Computed values

B32 NaTl by r²SCAN => mass density 7.19 g cm⁻³, E_compound − E_competing phases -18 meV per atom, cohesive energy (E_coh) 1.75 eV/atom, Fermi-level density of states 0.26 per eV per atom
HgFeS2 in I-42d, No. 122 by r²SCAN => mass density 5.96 g cm⁻³, E_compound − E_competing phases 51 meV per atom, cohesive energy (E_coh) 3.11 eV/atom, Fermi-level density of states 0.32 per eV per atom
Lu2CdTe4 in Fd-3m, No. 227 by r2SCAN+rVV10 => mass density 6.85 g cm⁻³, cohesive energy (E_coh) 4.18 eV/atom
GeSbO3Br in R3m, No. 160 by r2SCAN+rVV10 => mass density 3.90 g cm⁻³, E_compound − E_competing phases 185 meV per atom, cohesive energy (E_coh) 4.15 eV/atom
orthorhombic perovskite SrHfO3 in Pnma, No. 62 by r²SCAN => mass density 7.64 g cm⁻³, E_compound − E_competing phases -49 meV per atom, cohesive energy (E_coh) 6.99 eV/atom; vs expt.: density = 7.6 g/cm³ (orthorhombic perovskite)
PbCl2·2H2O in P21 by r2SCAN+rVV10 => mass density 4.12 g cm⁻³, E_compound − E_competing phases 14 meV per atom, cohesive energy (E_coh) 3.49 eV/atom
LiNbVO3 in P63mc by r²SCAN => mass density 5.63 g cm⁻³, E_compound − E_competing phases 117 meV per atom, cohesive energy (E_coh) 5.90 eV/atom
Cu2Mn4Se5 in Cm, No. 8 by r²SCAN => mass density 4.90 g cm⁻³, E_compound − E_competing phases 36 meV per atom, cohesive energy (E_coh) 3.72 eV/atom
Pd5Au2Tl in P4/mmm, No. 123 by GGA-PBE => mass density 13.96 g cm⁻³, E_compound − E_competing phases 0 meV per atom, cohesive energy (E_coh) 3.47 eV/atom, Fermi-level density of states 0.62 per eV per atom
LuFe2P2 in I4/mmm by GGA-PBE => mass density 8.63 g cm⁻³, cohesive energy (E_coh) 5.18 eV/atom, Fermi-level density of states 0.48 per eV per atom
Li3LuAu2Ge2 in P-4m2, No. 115 by r²SCAN => mass density 9.35 g cm⁻³, cohesive energy (E_coh) 3.52 eV/atom, Fermi-level density of states 0.08 per eV per atom
PtUN2Br2 in Pmma by r2SCAN+rVV10 => mass density 8.79 g cm⁻³, E_compound − E_competing phases 444 meV per atom, cohesive energy (E_coh) 4.75 eV/atom, Fermi-level density of states 0.08 per eV per atom